Calculated properties

HSE06 (partly with r2SCAN force constants) + T-matrix and Boltzmann transport predicts that a nitrogen interstitial defect in wurtzite zinc oxide (P6_3mc) (charge state +1, 2 unpaired electrons, free-carrier scattering neglected, defect concentration 1 × 10²⁰ cm⁻³) (remark: the same calculation in r2SCAN missed its lab check on dopants that give free carriers; the defect's scattering is probably a little low; leaves out scattering by the defect's spin or reorientation; from a small supercell, whose images affect the defect strongly; the longest shear waves are probably too slow) has a mode-averaged phonon-defect scattering rate at 0.5 THz with only the interatomic force constants (IFCs) perturbed of 0.017 ns⁻¹ and a mode-averaged phonon-defect scattering rate at 1 THz with only the interatomic force constants (IFCs) perturbed of 0.23 ns⁻¹.
HSE06 (partly with r2SCAN force constants) + T-matrix and Boltzmann transport gives interstitial Fe in α-Al2O3 (R-3c) (charge +3, 1 unpaired electron, no free-carrier scattering, 1e20 defects/cm³) (remark: the same calculation in r2SCAN missed its lab check on dopants that give free carriers; the defect's scattering is probably a little low; leaves out scattering by the defect's spin or reorientation) a mode-averaged phonon-defect scattering rate at 2 THz with only the interatomic force constants (IFCs) perturbed of 2.7 ns⁻¹, a mode-averaged phonon-defect scattering rate at 3 THz with only the interatomic force constants (IFCs) perturbed of 14 ns⁻¹, a mode-averaged phonon-defect scattering rate at 4 THz with only the interatomic force constants (IFCs) perturbed of 45 ns⁻¹, a mode-averaged phonon-defect scattering rate at 6 THz with only the interatomic force constants (IFCs) perturbed of 230 ns⁻¹, a mode-averaged phonon-defect scattering rate at 8 THz with only the interatomic force constants (IFCs) perturbed of 230 ns⁻¹ and a mode-averaged phonon-defect scattering rate at 12 THz with only the interatomic force constants (IFCs) perturbed of 240 ns⁻¹.
PBEsol (partly with r2SCAN force constants) + T-matrix and Boltzmann transport gives substitutional chlorine on the carbon site in 3C-silicon carbide (F-43m) (q = +2, 1 unpaired spin, defect density 1e20 cm⁻³, without phonon-carrier scattering) (remark: the same calculation in r2SCAN missed its lab check on dopants that give free carriers; the defect's scattering is probably a little low; leaves out scattering by the defect's spin or reorientation; from a small supercell, whose images affect the defect strongly) a mode-averaged phonon-defect scattering rate at 2 THz with only the interatomic force constants (IFCs) perturbed of 0.16 ns⁻¹, a mode-averaged phonon-defect scattering rate at 3 THz with only the interatomic force constants (IFCs) perturbed of 1.0 ns⁻¹, a mode-averaged phonon-defect scattering rate at 4 THz with only the interatomic force constants (IFCs) perturbed of 5.0 ns⁻¹, a mode-averaged phonon-defect scattering rate at 6 THz with only the interatomic force constants (IFCs) perturbed of 130 ns⁻¹, a mode-averaged phonon-defect scattering rate at 8 THz with only the interatomic force constants (IFCs) perturbed of 130 ns⁻¹ and a mode-averaged phonon-defect scattering rate at 12 THz with only the interatomic force constants (IFCs) perturbed of 97 ns⁻¹.
r2SCAN + T-matrix and Boltzmann transport predicts that interstitial Al in ZnInGaO4 (R3m) (ordered model, charge +3, no free-carrier scattering, 1e20 defects/cm³) (remark: this method missed its lab check on dopants that give free carriers; the defect's scattering is probably a little low; the real, disordered material conducts heat much less well) has a mode-averaged phonon-defect scattering rate at 0.5 THz with only the interatomic force constants (IFCs) perturbed of 0.12 ns⁻¹, a mode-averaged phonon-defect scattering rate at 1 THz with only the interatomic force constants (IFCs) perturbed of 2.5 ns⁻¹, a mode-averaged phonon-defect scattering rate at 1.5 THz with only the interatomic force constants (IFCs) perturbed of 70 ns⁻¹, a mode-averaged phonon-defect scattering rate at 2 THz with only the interatomic force constants (IFCs) perturbed of 91 ns⁻¹, a mode-averaged phonon-defect scattering rate at 3 THz with only the interatomic force constants (IFCs) perturbed of 120 ns⁻¹ and a mode-averaged phonon-defect scattering rate at 4 THz with only the interatomic force constants (IFCs) perturbed of 140 ns⁻¹.
HSE06 (partly with r2SCAN force constants) + T-matrix and Boltzmann transport gives interstitial Ni in zinc-blende InP (F-43m) (charge +1, 1 unpaired electron, no free-carrier scattering, 1e20 defects/cm³) (remark: the same calculation in r2SCAN missed its lab check on dopants that give free carriers; the defect's scattering is probably a little low; leaves out scattering by the defect's spin or reorientation; from a small supercell, whose images affect the defect strongly) a mode-averaged phonon-defect scattering rate at 0.5 THz with only the interatomic force constants (IFCs) perturbed of 0.018 ns⁻¹, a mode-averaged phonon-defect scattering rate at 1 THz with only the interatomic force constants (IFCs) perturbed of 0.65 ns⁻¹, a mode-averaged phonon-defect scattering rate at 1.5 THz with only the interatomic force constants (IFCs) perturbed of 19 ns⁻¹, a mode-averaged phonon-defect scattering rate at 2 THz with only the interatomic force constants (IFCs) perturbed of 49 ns⁻¹ and a mode-averaged phonon-defect scattering rate at 3 THz with only the interatomic force constants (IFCs) perturbed of 40 ns⁻¹.
PBEsol (partly with r2SCAN force constants) + T-matrix and Boltzmann transport gives a boron interstitial defect in tetragonal germania (defects of charge +3 at 1 × 10²⁰ cm⁻³, no scattering by free electrons or holes) (remark: the same calculation in r2SCAN missed its lab check on dopants that give free carriers; the defect's scattering is probably a little low) a mode-averaged phonon-defect scattering rate at 1.5 THz with only the interatomic force constants (IFCs) perturbed of 1.0 ns⁻¹, a mode-averaged phonon-defect scattering rate at 2 THz with only the interatomic force constants (IFCs) perturbed of 3.2 ns⁻¹, a mode-averaged phonon-defect scattering rate at 3 THz with only the interatomic force constants (IFCs) perturbed of 19 ns⁻¹, a mode-averaged phonon-defect scattering rate at 4 THz with only the interatomic force constants (IFCs) perturbed of 88 ns⁻¹, a mode-averaged phonon-defect scattering rate at 6 THz with only the interatomic force constants (IFCs) perturbed of 110 ns⁻¹ and a mode-averaged phonon-defect scattering rate at 8 THz with only the interatomic force constants (IFCs) perturbed of 110 ns⁻¹.
PBEsol (partly with r2SCAN force constants) + T-matrix and Boltzmann transport predicts that a phosphorus interstitial defect in monoclinic gallium(III) oxide (defects of charge +5 at 1 × 10²⁰ cm⁻³, no scattering by free electrons or holes) (remark: the same calculation in r2SCAN missed its lab check on dopants that give free carriers; the defect's scattering is probably a little low; rough, as a distortion around the defect is nearly unstable) has a mode-averaged phonon-defect scattering rate at 1.5 THz with only the interatomic force constants (IFCs) perturbed of 120 ns⁻¹, a mode-averaged phonon-defect scattering rate at 2 THz with only the interatomic force constants (IFCs) perturbed of 180 ns⁻¹, a mode-averaged phonon-defect scattering rate at 3 THz with only the interatomic force constants (IFCs) perturbed of 340 ns⁻¹, a mode-averaged phonon-defect scattering rate at 4 THz with only the interatomic force constants (IFCs) perturbed of 250 ns⁻¹ and a mode-averaged phonon-defect scattering rate at 6 THz with only the interatomic force constants (IFCs) perturbed of 270 ns⁻¹.
HSE06 (partly with r2SCAN force constants) + T-matrix and Boltzmann transport gives substitutional magnesium on the zinc site in zinc telluride (ZnTe) (F-43m) (charge q = 0, n_def = 1×10²⁰ cm⁻³) (remark: the same calculation in r2SCAN missed its lab check; the change in the bonds probably reaches beyond the atoms calculated) a mode-averaged phonon-defect scattering rate at 0.5 THz with only the interatomic force constants (IFCs) perturbed of 0.023 ns⁻¹, a mode-averaged phonon-defect scattering rate at 1 THz with only the interatomic force constants (IFCs) perturbed of 0.82 ns⁻¹, a mode-averaged phonon-defect scattering rate at 1.5 THz with only the interatomic force constants (IFCs) perturbed of 15 ns⁻¹ and a mode-averaged phonon-defect scattering rate at 2 THz with only the interatomic force constants (IFCs) perturbed of 7.6 ns⁻¹.